HF-covered rutile SnO₂(110) (7.0 HF/nm², initially bare), 1.29 nm² cell | RPBE//r2SCAN+rVV10 (remark: sensitive to the slab's thickness) | surface-modification-induced change in vacuum level relative to the electrostatic potential at the slab center 0.55 eV
α-quartz SiO2(0001) with 9.7 F per nm², after replacing 1.4 O per nm² by 2 F each, 1.44 nm² cell | r2SCAN+rVV10 | surface-modification-induced change in vacuum level relative to the electrostatic potential at the slab center 0.01 eV
Br-substituted H/4H-SiC(0001̄) (one H atop each outermost C, 3.1 H per nm² replaced), 0.98 nm² cell | RPBE//r2SCAN+rVV10 (remark: on the hexagonally stacked one of this polytype's two terraces; r2SCAN+rVV10 missed its lab check on level shifts) | surface-modification-induced change in vacuum level relative to the electrostatic potential at the slab center 1.12 eV
initially bare C-type (bixbyite) Y₂O₃(111) after HBr adsorption to a surface coverage of 4.6 per square nanometer, 1.94 nm² cell | r2SCAN+rVV10 (remark: a rebuilt layer, which a real surface needn't reach) | surface-modification-induced change in vacuum level relative to the electrostatic potential at the slab center 1.02 eV